Compound; Symmetry; Theory; Result
C3H6O2; Pnma; r2SCAN+rVV10 shifted to the HSE06 gap; "na(589 nm) 1.65; RI at 589 nm (along b) 1.49; index of refraction along c at a wavelength of 589 nm 1.58"
TlNdMgCl₆; P3̄1c; r2SCAN+rVV10 shifted to the HSE06 gap; "n(E ⊥ c) at 589 nm 1.81; index of refraction along c at a wavelength of 589 nm 1.80"
LiIn(CO₃)₂; R3̄; r2SCAN shifted to the HSE06 gap; "n(E ⊥ c) at 589 nm 1.81; index of refraction along c at a wavelength of 589 nm 1.59"
Cu₂ZnSiTeS₃; Cm; r2SCAN shifted to the HSE06 gap; "RI at 589 nm (along b) 2.84; refractive index (589 nm, 24° from c) 2.94; real part of the refractive index at 589 nm with the electric field 59° off the a axis 3.03"